the splitting of surface-bound N2H4 into surface-bound NH2NH and H on the molybdenum (110) surface already carrying 1.7 cyclopentadienyl ligands per square nanometer (surface cell area 1.75 nm²) was studied in optB88-vdW//rev-vdW-DF2 (remark: the same calculation in rev-vdW-DF2 missed its lab check on clean surfaces' barriers), where its activation barrier from the adsorbed reactant equals 0.51 eV and its reverse activation barrier from the separately adsorbed products equals 1.80 eV.

Within rev-vdW-DF2, the splitting of surface-bound AlH(N(CH3)3) into surface-bound AlH and N(CH3)3 fragments on the (0001) face of ruthenium (remark: this method missed its lab check) is found to have an activation barrier from the adsorbed reactant of 1.26 eV.

Within rev-vdW-DF2, cleavage of hydrogen from surface-bound CH3CH2CH2, with CH3CH2CH and H both staying adsorbed, on Al3Ti(110) terminated by aluminum (remark: this method missed its lab check) is found to have an activation barrier from the adsorbed reactant of 1.00 eV.

the reaction Pt(cyclo[CCHCHCHCH])* → Pt* + cyclo[CCHCHCHCH]* on Si-terminated PtSi(011) (axes b < a < c) was studied in rev-vdW-DF2 (remark: this method missed its lab check; the saddle has no imaginary mode on a rigid slab), where its activation barrier from the adsorbed reactant equals 0.87 eV.

Within optB88-vdW//rev-vdW-DF2, Al(acac)* → Al* + acac* on the Rh(211) surface (acac: acetylacetonate) (remark: the same calculation in rev-vdW-DF2 missed its lab check) is found to have an activation barrier from the adsorbed reactant of 1.70 eV.

the elementary step W(C2H5)F4* + * → WF4* + C2H5* on W(110) was studied in optB88-vdW//rev-vdW-DF2 (remark: the same calculation in rev-vdW-DF2 missed its lab check), where its activation barrier from the adsorbed reactant equals 0.29 eV.

Within rev-vdW-DF2, the reaction Sc(CH3NCH2)* → Sc* + CH3NCH2* on Al/Sc-terminated Al3Sc(111) (remark: this method missed its lab check; the saddle is mainly another motion than the bond's breaking) is found to have an activation barrier from the adsorbed reactant of 0.98 eV.

the reaction TaNI* → TaI* + N* on N-terminated ε-TaN(10-11) was studied in RPBE//rev-vdW-DF2 (remark: the saddle has no imaginary mode on a rigid slab), where its activation barrier from the adsorbed reactant equals 1.53 eV.

Within RPBE//rev-vdW-DF2, the reaction CH2C(O)CHC(CH2)O* → CH2C(O)CHCO* + CH2* on Ni(111) is found to have an activation barrier from the adsorbed reactant of 0.96 eV.

Within rev-vdW-DF2, the reaction CH2CH* → CH2C* + H* on Si-terminated tetragonal WSi2(112) (remark: this method missed its lab check; the barrier may be too low, as DFT didn't follow the whole path) is found to have an activation barrier from the adsorbed reactant of 0.99 eV.

the reaction cyclo[C(CH2CH3)(SiH2)CHCHCHCH]* → cyclo[C(CH2CH3)(SiH)CHCHCHCH]* + H* on Ni/Si-terminated NiSi(010) (axes b < a < c) was studied in optB88-vdW//rev-vdW-DF2 (remark: the same calculation in rev-vdW-DF2 missed its lab check), where its activation barrier from the adsorbed reactant equals 0.30 eV.

Within r2SCAN+rVV10//rev-vdW-DF2, the dissociation of adsorbed SiH2CH3 into adsorbed CH3 and SiH2 on the Si-terminated Mo5Si3(110) surface (remark: the same calculation in rev-vdW-DF2 missed its lab check) is found to have an activation barrier from the adsorbed reactant of 1.84 eV.

the reaction Zn(C2H5)(hfac)* → Zn(hfac)* + C2H5* on Ir(111) (hfac: hexafluoroacetylacetonate) was studied in rev-vdW-DF2 (remark: this method missed its lab check), where its activation barrier from the adsorbed reactant equals 0.13 eV and its energy of the transition state relative to the gas-phase reactant equals -2.45 eV.

Within r2SCAN+rVV10//rev-vdW-DF2, the reaction SiCH2CHCH2* → CH2CHCH2* + Si* on Co/Si-terminated CoSi(100) (remark: the same calculation in rev-vdW-DF2 missed its lab check; the slab's lower magnetic state isn't used) is found to have an activation barrier from the adsorbed reactant of 0.77 eV.

Within rev-vdW-DF2, the decomposition of chemisorbed or physisorbed TiNI3 to surface-bound TiNI2 and I on N/Ti-terminated TiN(100) (remark: this method missed its lab check) is found to have an activation barrier from the adsorbed reactant of 0.32 eV.

Within optB88-vdW//rev-vdW-DF2, the reaction CH3CO* → CH2CO* + H* on Si-terminated CoSi2(111) (remark: the same calculation in rev-vdW-DF2 missed its lab check) is found to have an activation barrier from the adsorbed reactant of 1.30 eV.

the reaction (CH3)3CNH2* → CH3C(CH2)(CH3)NH2* + H* on Mo/N-terminated β-Mo2N(001) was studied in rev-vdW-DF2 (remark: this method missed its lab check), where its activation barrier from the adsorbed reactant equals 0.65 eV and its energy of the transition state relative to the gas-phase reactant equals -0.95 eV.

Within rev-vdW-DF2, the reaction chain-C6* → CCCC* + C2* on Al-terminated θ-CuAl2(001) (chain-C6: a chain of bare carbon atoms) (remark: this method missed its lab check; the surface itself rearranges) is found to have an activation barrier from the adsorbed reactant of 1.51 eV.

SiClN(CH3)2(ads) → SiN(CH3)2(ads) + Cl(ads) on Si-terminated IrSi(011) (axes b < a < c) was studied in rev-vdW-DF2 (remark: this method missed its lab check), where its activation barrier from the adsorbed reactant equals 0.69 eV.

cyclo[CCCH2CHCHCHCHCH2]* → cyclo[CCCH2CHCHCHCHCH]* + H* on Al/Ir-terminated IrAl(110) was studied in r2SCAN+rVV10//rev-vdW-DF2 (remark: the same calculation in rev-vdW-DF2 missed its lab check), where its activation barrier from the adsorbed reactant equals 1.73 eV.

Within RPBE//rev-vdW-DF2, SiF2CH3 dissociation into CH3 and SiF2 on the Si-terminated (011) surface of MnP-type RhSi (lattice axes b < a < c) is found to have an activation barrier from the adsorbed reactant of 0.59 eV.

Within r2SCAN+rVV10//rev-vdW-DF2, bond cleavage in adsorbed SiHN(C(CH3)(NCH(CH3)2))(CH(CH3)2) yielding the adsorbates iPr-amd and SiH on silicon-terminated NiSi2(111) (iPr-amd: N,N'-diisopropylacetamidinate) (remark: the same calculation in rev-vdW-DF2 missed its lab check; the saddle has no imaginary mode on a rigid slab; the saddle is mainly another motion than the bond's breaking) is found to have an activation barrier from the adsorbed reactant of 0.85 eV.

Al(CH3CH(CH2)CH3)2Br* → Al(CH3CH(CH2)CH3)2* + Br* on the Al-terminated γ-TiAl(110) surface was studied in RPBE//rev-vdW-DF2, where its activation barrier from the adsorbed reactant equals 0.10 eV and its energy of the transition state relative to the gas-phase reactant equals -0.01 eV.

Within r2SCAN+rVV10//rev-vdW-DF2, the reaction Al(CH3)2Cl* → Al(CH3)Cl* + CH3* on Al-terminated RuAl(100) (remark: the same calculation in rev-vdW-DF2 missed its lab check) is found to have an activation barrier from the adsorbed reactant of 1.20 eV and an energy of the transition state relative to the gas-phase reactant of -0.75 eV.